Q: What does MS1 give for AgAlCuTi (F-43m, #216)?
A: The mean atomic volume is 15 Å^3/atom.

Q: What does GAM give for Ge6MnNi4 (I-42m, #121) (remark: doubtful: it relaxed to a cell whose proportions differ from the given one's by over 8%)?
A: The mean atomic volume is 15 Å^3/atom.

Q: What does DFT-r2SCAN give for MgPb5S3Se3 (P4/mmm, #123)?
A: The mean atomic volume is 27 Å^3/atom.

Q: What does GFN1-xTB (tight binding) give for As6Ga4In3Sb (Cm, #8) (under biaxial strain of +2% in the (001) plane)?
A: The mean atomic volume is 26 Å^3/atom.